DFT results

We ran DFT-PBEsol on tetragonal AlInZnS4 (#82) ((100) plane strained biaxially by +1.5%) and found that its static k value is 9.0.

When CaCdBr2 (R-3m) is calculated with DFT (LDA), the computed smallest valence-to-conduction band gap at the same k-point is 1.520 eV.

We ran r2SCAN0 on trigonal Al4GaInAs6 (#156) and found that its computed band gap Eg is 2.32 eV.

When tetragonal AlCuMg2Se4 (#121) ((100) plane strained biaxially by +3%) is calculated with hybrid DFT (HSE06), the V/N is 24.6 Å³/atom.